First-principles data

r2SCAN meta-GGA predicts that a free-standing 0.67 nm thick (10-11) film of Ti (P63/mmc) (6 atomic layers, both faces Ti-terminated and cut 0.37 Å above the next layer, 300 K, current along [1-210], by projection on atomic spheres) (remark: magnetic here, unlike the bulk, perhaps spuriously; functionals differ widely on its moments; very sensitive to the Fermi level) has a relative contribution of atomic layer 1 from the top to the ballistic conductance of 16.7 %, a relative contribution of atomic layer 2 from the top to the ballistic conductance of 19.4 %, a relative contribution of atomic layer 3 from the top to the ballistic conductance of 13.8 %, a relative contribution of atomic layer 4 from the top to the ballistic conductance of 13.8 %, a relative contribution of atomic layer 5 from the top to the ballistic conductance of 19.5 % and a relative contribution of atomic layer 6 from the top to the ballistic conductance of 16.8 %.